DFT results

When Sc<sub>2</sub>Se<sub>2</sub>Te (R-3m) is calculated with r²SCAN+rVV10, the compression modulus is 35 GPa.
We ran r2SCAN on Nb<sub>7</sub>Pd<sub>14</sub>PtAu<sub>5</sub> intermetallic (Cm) and found that its compression modulus is 195 GPa.
When GeN<sub>8</sub>P<sub>4</sub>Sn (Pc) is calculated with r²SCAN+rVV10, the compression modulus is 101 GPa.
We ran r²SCAN+rVV10 on the cadmium zinc oxide Cd<sub>3</sub>ZnO<sub>4</sub> (Pmn2<sub>1</sub>) and found that its compression modulus is 145 GPa.
We ran r2SCAN on TiVCoHg intermetallic (P4/nmm) and found that its compression modulus is 125 GPa.
When the cesium aluminum selenide CsAlSe<sub>2</sub> (C2/c) is calculated with r2SCAN, the compression modulus is 26 GPa.
We ran r2SCAN on the gallium chromium sulfide Ga<sub>2</sub>Cr<sub>5</sub>S<sub>8</sub> (C2/m) and found that its compression modulus is 58 GPa.
When rock-salt LuN is calculated with r²SCAN+rVV10, the compression modulus is 190 GPa.
When the mercury zirconium oxide HgZrO<sub>3</sub> (Pnma) is calculated with r2SCAN, the compression modulus is 169 GPa.
When the lithium thulium zirconium selenide LiTmZrSe<sub>4</sub> (P4<sub>1</sub>22) is calculated with r²SCAN+rVV10, the compression modulus is 49 GPa.
When the vanadium sulfide V<sub>13</sub>S<sub>24</sub> (C2/m) is calculated with r2SCAN, the compression modulus is 20 GPa.
We ran r²SCAN+rVV10 on the sodium zinc gallium selenide NaZn<sub>3</sub>GaSe<sub>5</sub> (P2<sub>1</sub>3) and found that its compression modulus is 48 GPa.